## La2HfO5 (Pnma), (210)-oriented surface
DFT (r2SCAN) results
ionization potential: 5.97 eV

## SrScF5 (P-1)
DFT (r2SCAN) results
mass density: 3.90 g/cc
E_coh: 5.67 eV atom⁻¹

## GaHfF7 (Cmme)
r2SCAN+rVV10 results
mass density: 6.06 g/cc
energy relative to competing phases: 31 meV/atom
E_coh: 5.34 eV atom⁻¹

## CaAl2HfO6 (Pnnm)
DFT (r2SCAN) results
mass density: 5.53 g/cc
energy relative to competing phases: 93 meV/atom
E_coh: 6.66 eV atom⁻¹

## CuHfSnO5 (Cmc21)
r2SCAN+rVV10 results
calculated band gap E_g: 1.02 eV

## BaAu3GaS4 (C2/m)
DFT (r2SCAN) results
mass density: 6.45 g/cc
energy relative to competing phases: 67 meV/atom
E_coh: 3.82 eV atom⁻¹

## AgCl2 (Cmcm)
the learned potential PET-MAD, at its own relaxed structure and not DFT's results
volume after relaxation with a machine learning potential: 24.20 Å³ per atom
ML-potential energy of formation for structures optimised with the same potential: -0.471 eV atom⁻¹
formation energy with respect to competing phases, with relaxations and energies from the same ML interatomic potential: 44 meV/atom

## MnRhAl2 (I4/mmm)
DFT (r2SCAN) results
atomic volume: 13.6 Å³ per atom

## Rb3Ag4F12 (Im-3m)
DFT (r2SCAN) results
atomic volume: 16.6 Å³ per atom

## Cr2Cu5Ga3 (P4/mmm)
DFT (r2SCAN) results
mass density: 8.02 g/cc
energy relative to competing phases: 69 meV/atom
E_coh: 3.53 eV atom⁻¹
DOS at E_F: 0.32 per eV per atom

## V4CrB4 (I4/mmm)
DFT (r2SCAN) results
atomic volume: 9.4 Å³ per atom

## Ti2Sb (I4/mmm)
DFT (r2SCAN) results
formation energy per atom: -0.55 eV atom⁻¹